Calculated properties

| Formula | Case | Functional | Remark | Result |
|---|---|---|---|---|
| aqueous transformation of the reactants H2O2 and Sc(OH)2(NHScF2(H2O))(H2O) into the products ScF2(OOH)(H2O) and Sc(OH)2(NH2)(H2O) | undissociated molecules at 1 mol/L in pure water, no explicit solvent | ωB97M-V/C-PCM//B3LYP-D4 | checked against only a few measurements | Gibbs energy of reaction at 25 °C -62.2 kJ/mol |
| the aqueous reaction H3PO4 + Si(OH)2(OSiH3)(CH2CH2CF3) → Si(OH)2(CH2CH2CF3)(OP(O)(OH)2) + SiH3(OH) | undissociated molecules at 1 mol/L in pure water, no explicit solvent | DLPNO-CCSD(T)/CBS//B3LYP-D4 plus ωB97M-V/SMD solvation | checked against only a few measurements | Gibbs energy of reaction at 25 °C 11.6 kJ/mol |
| the aqueous reaction SiH(CH3)2(OSiH3) + H2O → SiH(OH)(CH3)2 + SiH3(OH) | undissociated molecules at 1 mol/L in pure water, no explicit solvent | PBE0-D3(BJ)/SMD//B3LYP-D4 | checked against only a few measurements | Gibbs energy of reaction at 25 °C 7.6 kJ/mol |
| reaction CH3C(O)OOH + Si(OH)3(SiF3) → CH3COOH + Si(OH)3(OSiF3) in aqueous solution | undissociated molecules at 1 mol/L in pure water, no explicit solvent | DLPNO-CCSD(T)/CBS//B3LYP-D4 plus ωB97M-V/SMD solvation | checked against only a few measurements | Gibbs energy of reaction at 25 °C -596.4 kJ/mol |
| aqueous reaction SiF3(CH=CH2) + HF → CH2(=CH2) + SiF4 | undissociated molecules at 1 mol/L in pure water, no explicit solvent | r²SCAN-D4/SMD//B3LYP-D4 | checked against only a few measurements; the continuum hydrates HF too weakly | Gibbs energy of reaction at 25 °C -109.7 kJ/mol |
| reaction CH3C(O)OOH + GeF(OH)(GeH3)2 → CH3COOH + GeF(OH)(GeH3)(OGeH3) in aqueous solution | undissociated molecules at 1 mol/L in pure water, no explicit solvent | DLPNO-CCSD(T)/CBS//B3LYP-D4 plus ωB97M-V/SMD solvation | checked against only a few measurements | Gibbs energy of reaction at 25 °C -383.8 kJ/mol |
| aqueous transformation of the reactants H2O2 and Ga(OH)2(NHGaF2(H2O))(H2O) into the products GaF2(OOH)(H2O) and Ga(OH)2(NH2)(H2O) | undissociated molecules at 1 mol/L in pure water, no explicit solvent | DLPNO-CCSD(T)/CBS//B3LYP-D4 plus ωB97M-V/SMD solvation | checked against only a few measurements | Gibbs energy of reaction at 25 °C 10.0 kJ/mol |
| the aqueous reaction Si(OH)3(N(CH3)(SiH3)) + H2O → SiH3(NHCH3) + Si(OH)4 | undissociated molecules at 1 mol/L in pure water, no explicit solvent | PBE0-D3(BJ)/SMD//B3LYP-D4 | checked against only a few measurements | Gibbs energy of reaction at 25 °C -43.2 kJ/mol |
| reaction H2O2 + Ge(OH)3(NHGeF3) → GeF3(OOH) + Ge(OH)3(NH2) in aqueous solution | undissociated molecules at 1 mol/L in pure water, no explicit solvent | ωB97M-V/SMD//B3LYP-D4 | checked against only a few measurements | Gibbs energy of reaction at 25 °C 29.6 kJ/mol; electronic energy of reaction 33.6 kJ/mol |
| H3PO4(aq) + Si(OH)2(CH2OH)(OSiH3)(aq) → Si(OH)2(CH2OH)(OP(O)(OH)2)(aq) + SiH3(OH)(aq) | undissociated molecules at 1 mol/L in pure water, no explicit solvent | PBE0-D3(BJ)/SMD//B3LYP-D4 | checked against only a few measurements | Gibbs energy of reaction at 25 °C -3.6 kJ/mol |
| the aqueous reaction Si(OCH3)(OSiH3)3 + H3PO4 → Si(OCH3)(OSiH3)2(OP(O)(OH)2) + SiH3(OH) | undissociated molecules at 1 mol/L in pure water, no explicit solvent | LC-ωPBE-D3(BJ)/SMD//B3LYP-D4 | checked against only a few measurements | Gibbs energy of reaction at 25 °C 5.6 kJ/mol |
| reaction HOCl + SiH(SiH3)2(OSiH3) → HCl + SiH(SiH3)(OSiH3)2 in aqueous solution | undissociated molecules at 1 mol/L in pure water, no explicit solvent | DLPNO-CCSD(T)/CBS//B3LYP-D4 plus ωB97M-V/SMD solvation | checked against only a few measurements | Gibbs energy of reaction at 25 °C -446.6 kJ/mol |
| the aqueous reaction CH3C(O)OOH + SiF3(Ge(SiH3)3) → CH3COOH + SiF3(OGe(SiH3)3) | undissociated molecules at 1 mol/L in pure water, no explicit solvent | ωB97M-V/C-PCM//B3LYP-D4 | checked against only a few measurements | Gibbs energy of reaction at 25 °C -443.4 kJ/mol |
| the aqueous reaction HF + Si(OH)3(CH2F) → CH3F + SiF(OH)3 | undissociated molecules at 1 mol/L in pure water, no explicit solvent | ωB97M-V/C-PCM//B3LYP-D4 | checked against only a few measurements | Gibbs energy of reaction at 25 °C -160.0 kJ/mol |
| reaction HF + Cd(OH)(SeH)(H2O)2 → CdF(OH)(H2O)2 + SeH2 in aqueous solution | undissociated molecules at 1 mol/L in pure water, no explicit solvent | ωB97M-V/SMD//B3LYP-D4 | checked against only a few measurements; the continuum hydrates HF too weakly | Gibbs energy of reaction at 25 °C 41.1 kJ/mol; electronic energy of reaction 51.9 kJ/mol |
| reaction Br2 + Ge(OH)2(GeH3)2 → GeH3Br + GeBr(OH)2(GeH3) in aqueous solution | undissociated molecules at 1 mol/L in pure water, no explicit solvent | DLPNO-CCSD(T)/CBS//B3LYP-D4 plus ωB97M-V/SMD solvation | checked against only a few measurements | Gibbs energy of reaction at 25 °C -246.2 kJ/mol |